Crystal; Space group; System; Method; Remark; Hf-177 isotropic HFCC [MHz]; ¹⁷⁷Hf dipolar HFC A_dip (A∥ = A_iso + 2A_dip) [MHz]
monoclinic HfO2; P21/c; C(O)-Lu(Hf) complex, charge +2, spin 1/2, on the O site with 3 Hf at a mean 2.08 Å, about C1 symmetry, nucleus: Hf with 6 O at 2.06 to 2.22 Å and 1 C at 2.30 Å, 2.3 Å from the atom with the most spin; HSE06 hybrid DFT; the isotropic part lacks core polarization; 39.0; 11.7